DFT (r2SCAN) predicts that SrZn3Al [I4mm, no. 107] has an ε_2^inter(0.5 eV) of 52, an ε_2^inter(0.75 eV) of 32, an ε_2^inter(1 eV) of 28, an ε_2^inter(1.25 eV) of 25, an ε_2^inter(1.5 eV) of 19 and an ε_2^inter(2 eV) of 20.